Calculations on a Zn atom (bonded to 5 O; 3.45 Å from the defect) at interstitial H (charge +1; as a hydroxyl; nearest metals In at 2.4 Å, In at 2.7 Å, Zn at 2.8 Å, Ga at 2.8 Å and In at 2.9 Å) in InGaZnO₄ with an amorphous structure with r²SCAN (remark: such values missed their lab check; a learned potential made the glass; the sign means little, as η is near 1) yield a QCC C_Q for Zn-67 of -11.2 MHz and an electric field gradient asymmetry parameter of 0.96. Calculations on a Zn atom (bonded to 4 O; 3.73 Å from the defect) at an O vacancy holding one H (charge +1; as H on metal; the missing O was bonded to 2 Ga and 1 Zn; nearest metals Ga at 1.7 Å, Zn at 1.8 Å, Ga at 3.0 Å, Zn at 3.5 Å and Zn at 3.5 Å) in amorphous gallium zinc oxide with an atomic Ga:Zn ratio of 1:5 with LAK on r²SCAN geometries (remark: such values missed their lab check; a learned potential made the glass; includes a lasting rearrangement of the glass) yield a QCC C_Q for Zn-67 of -17.6 MHz. Calculations on a Zn atom (bonded to 4 O at 1.88 to 2.04 Å) in amorphous In-Ga-Zn-O (In:Ga:Zn = 1:3:2) (undefected host, quenched structure no. 4) with r²SCAN (remark: such values missed their lab check; a learned potential made the glass) yield a QCC C_Q for Zn-67 of -23.7 MHz and an electric field gradient asymmetry parameter of 0.28. Calculations on a Zn atom (neighbours O at 1.95, 2.00 and 2.06 Å; H at 1.60 Å; nearest metal Zn at 2.71 Å; 1.6 Å from the defect) at an O vacancy holding one H (charge -1; as H on metal; the missing O was bonded to 1 In and 3 Zn; nearest metals In at 1.9 Å, Zn at 1.9 Å, Zn at 2.3 Å, Zn at 2.4 Å and Zn at 3.6 Å) in amorphous indium zinc oxide with an atomic In:Zn ratio of 1:2 with LAK on r²SCAN geometries (remark: such values missed their lab check; a learned potential made the glass; it may ionize in a larger cell; metals trap two of the electrons, and in HSE06 such forms are almost never as stable as charge +1) yield a QCC C_Q for Zn-67 of 22.5 MHz and an electric field gradient asymmetry parameter of 0.65. Calculations on a Zn atom (bonded to 4 O at 1.88 to 2.17 Å) in amorphous In-Ga-Zn oxide (In:Ga:Zn = 2:1:2) (defect-free, quenched sample 1) with LAK on r²SCAN geometries (remark: such values missed their lab check; a learned potential made the glass) yield a QCC C_Q for Zn-67 of -27.4 MHz. With HSE06 on r²SCAN geometries, we obtain for a Zn atom (bonded to 4 O; 3.55 Å from the defect) at an O vacancy holding one H (charge -1; as H on metal; the missing O was bonded to 1 In and 2 Zn; nearest metals Zn at 1.9 Å, Zn at 2.2 Å, In at 2.4 Å, In at 2.8 Å and Zn at 3.1 Å) in amorphous In-Ga-Zn-O (In:Ga:Zn = 2:1:3) (remark: such values missed their lab check; a learned potential made the glass; it may ionize in a larger cell; metals trap two of the electrons, and in HSE06 such forms are almost never as stable as charge +1) a QCC C_Q for Zn-67 of 23.3 MHz. With r²SCAN, we obtain for a Zn atom (neighbours O at 1.92, 1.93, 2.01 and 2.02 Å; nearest metal Zn at 2.83 Å; 2.23 Å from the defect) at interstitial H (charge +1; as a hydroxyl; nearest metals Zn at 2.2 Å, Ga at 2.4 Å, Zn at 2.4 Å, In at 2.6 Å and In at 2.8 Å) in amorphous In-Ga-Zn oxide (In:Ga:Zn = 2:1:1) (remark: such values missed their lab check; a learned potential made the glass) a QCC C_Q for Zn-67 of 15.4 MHz and an electric field gradient asymmetry parameter of 0.59. With LAK on r²SCAN geometries, we obtain for a Zn atom (bonded to 4 O; 3.58 Å from the defect) at interstitial H (charge -1; as H on metal; nearest metals Zn at 1.6 Å, Ga at 2.4 Å, Zn at 2.8 Å, Zn at 2.9 Å and Zn at 3.0 Å) in amorphous In-Ga-Zn-O (In:Ga:Zn = 1:3:6) (remark: such values missed their lab check; a learned potential made the glass; usually not the lowest form at this charge) a QCC C_Q for Zn-67 of 33.0 MHz. With HSE06 on r²SCAN geometries, we obtain for a Zn atom (bonded to 5 O; to 4 O without the defect; 3.34 Å from the defect) at an O vacancy (charge +2; the missing O was bonded to 2 In and 2 Zn; nearest metals In at 2.1 Å, Zn at 2.6 Å, Zn at 2.6 Å, In at 2.7 Å and Zn at 3.2 Å) in amorphous indium zinc oxide with an atomic In:Zn ratio of 1:3 (remark: such values missed their lab check; a learned potential made the glass; includes a lasting rearrangement of the glass) a QCC C_Q for Zn-67 of 30.7 MHz. Calculations on a Zn atom (bonded to 4 O; 3.74 Å from the defect) at interstitial H (charge -1; as H on metal; nearest metals Zn at 1.7 Å, Ga at 1.7 Å, Zn at 2.9 Å, Zn at 3.0 Å and In at 3.3 Å) in amorphous In-Ga-Zn-O (In:Ga:Zn = 1:1:2) with LAK on r²SCAN geometries (remark: such values missed their lab check; a learned potential made the glass; usually not the lowest form at this charge; includes a lasting rearrangement of the glass) yield a QCC C_Q for Zn-67 of -15.7 MHz. Calculations on a Zn atom (bonded to 4 O; 3.19 Å from the defect) at interstitial H (charge -1; as H on metal; nearest metals Zn at 1.6 Å, Zn at 1.7 Å, Zn at 2.7 Å, Zn at 2.7 Å and Zn at 2.8 Å) in amorphous indium zinc oxide with an atomic In:Zn ratio of 1:5 with LAK on r²SCAN geometries (remark: such values missed their lab check; a learned potential made the glass; usually not the lowest form at this charge) yield a QCC C_Q for Zn-67 of 18.2 MHz. Calculations on a Zn atom (bonded to 4 O; 2.90 Å from the defect) at interstitial H (charge -1; as H on metal; nearest metals Zn at 1.6 Å, Zn at 1.9 Å, Zn at 2.6 Å, Zn at 2.8 Å and Zn at 2.9 Å) in amorphous In-Ga-Zn-O (In:Ga:Zn = 1:1:4) with HSE06 on r²SCAN geometries (remark: such values missed their lab check; a learned potential made the glass; usually not the lowest form at this charge; includes a lasting rearrangement of the glass) yield a QCC C_Q for Zn-67 of 23.2 MHz. With HSE06 on r²SCAN geometries, we obtain for a Zn atom (bonded to 5 O; 3.35 Å from the defect) at an O vacancy (charge 0; the missing O was bonded to 2 In and 1 Zn; nearest metals In at 1.7 Å, Zn at 1.8 Å, In at 1.9 Å, In at 3.3 Å and Zn at 3.3 Å) in amorphous In-Ga-Zn-O (In:Ga:Zn = 3:1:1) (remark: such values missed their lab check; a learned potential made the glass; it may ionize in a larger cell; includes a lasting rearrangement of the glass) a QCC C_Q for Zn-67 of -13.9 MHz. Calculations on a Zn atom (bonded to 4 O; 3.90 Å from the defect) at an O vacancy (charge 0; the missing O was bonded to 1 In and 3 Zn; nearest metals In at 1.5 Å, Zn at 1.8 Å, Zn at 1.9 Å, Zn at 2.6 Å and Zn at 3.0 Å) in amorphous In-Ga-Zn-O (In:Ga:Zn = 5:1:6) with LAK on r²SCAN geometries (remark: such values missed their lab check; a learned potential made the glass) yield a QCC C_Q for Zn-67 of 26.8 MHz.